DFT results

| Crystal | Symmetry | Method | Result |
|---|---|---|---|
| SiBN2 | P21/c | DFT-r2SCAN | calculated density 2.53 g/cc; energy above the convex hull of competing phases 132 meV per atom; cohesive energy 6.23 eV atom⁻¹ |
| NaCoAlH5 | P4/nmm | DFT-PBE | calculated density 2.87 g/cc; energy above the convex hull of competing phases 43 meV per atom; cohesive energy 2.76 eV atom⁻¹; density of states at the Fermi energy 0.02 per eV per atom |
| AlAuTi | P63/mmc | DFT-r2SCAN | calculated density 9.19 g/cc; energy above the convex hull of competing phases -38 meV per atom; cohesive energy 4.46 eV atom⁻¹; density of states at the Fermi energy 0.57 per eV per atom |
| CsIrO4 | Pnma | DFT-r2SCAN | calculated density 5.35 g/cc; energy above the convex hull of competing phases 14 meV per atom; cohesive energy 4.20 eV atom⁻¹ |
| AsSbTi2Zr2 | I4mm | DFT-r2SCAN | calculated density 6.87 g/cc; energy above the convex hull of competing phases 20 meV per atom; cohesive energy 5.25 eV atom⁻¹; density of states at the Fermi energy 0.52 per eV per atom |
| LiAsO2 (lithium metaarsenite) | Pca21 | DFT-r2SCAN | calculated density 3.45 g/cc; energy above the convex hull of competing phases 34 meV per atom; cohesive energy 4.24 eV atom⁻¹ |
| full-Heusler AuBa2Sb | - | DFT-r2SCAN | calculated density 6.97 g/cc; energy above the convex hull of competing phases 16 meV per atom; cohesive energy 3.63 eV atom⁻¹ |
| As3Co2FeMn3 | Amm2 | DFT-r2SCAN | calculated density 7.86 g/cc; cohesive energy 3.86 eV atom⁻¹; density of states at the Fermi energy 0.541 per eV per atom |
| F6GdSc | Imma | DFT-PBE | calculated density 2.73 g/cc; energy above the convex hull of competing phases 39 meV per atom; cohesive energy 5.81 eV atom⁻¹ |
| BaSrTi2O6 (BST 50/50) | Cm | DFT-r2SCAN | calculated density 5.55 g/cc; energy above the convex hull of competing phases 1 meV per atom; cohesive energy 6.45 eV atom⁻¹ |
| Lu10O23Se4 | Aea2 | DFT-PBEsol | calculated density 7.98 g/cc |
| F6PbPdRb2 | Fm-3m | DFT-r2SCAN | calculated density 5.28 g/cc; cohesive energy 3.75 eV atom⁻¹ |